Calculated properties

Crystal & System & Method & Remark & Vibrational frequency in the harmonic approximation [cm^-1] \\
\hline
α-cristobalite SiO2(101) surface with 4.9 single silanol groups per nm² & band of the C-C stretch of CH3 bonded to C (mixed with the N-C stretch of CH2 bonded to C and N; rock of CH3 bonded to C; the lower in wavenumber of 2 such; one mode per cell) at the reacting site before the step O-Hf(NEtMe)(OH)2* + H2O → O-Hf(OH)3* + HNEtMe (earlier: Hf(NEtMe)4 binds at O-H and loses NEtMe as HNEtMe, then H2O replaces the grafted group's NEtMe with OH, releasing HNEtMe (twice)), simulation cell of 1.6 nm² & rev-vdW-DF2 & such values missed their lab check in r2SCAN+rVV10 & 879 \\